Simulation summary

1. SmOs2 (space group P63/mmc), (0001) surface, ending in half a plane of Os over Sm: r²SCAN work function 2.52 eV
2. SrMo0.25Cr0.75O4 (space group I4_1/a), random substitutional alloy: HSE06 computed band gap with spin-orbit coupling 3.97 eV, computed least direct gap 4.03 eV, computed gap bowing 1.33 eV
3. C8H6Br2CdN4(110) (space group Cmcm), 2 Br (out of CNBr2) termination above Cd and, on the other side, H termination above CN (out of CNBr2) and 2 N: r2SCAN+rVV10 mean surface energy 0.32 J/m², filled surface states above valence top 0.38 eV, mean tensile surface stress averaged over directions 0.1 N/m
4. BaAu2(10-10) (space group P6/mmm), Au termination above Ba: r²SCAN surface energy 0.73 J/m2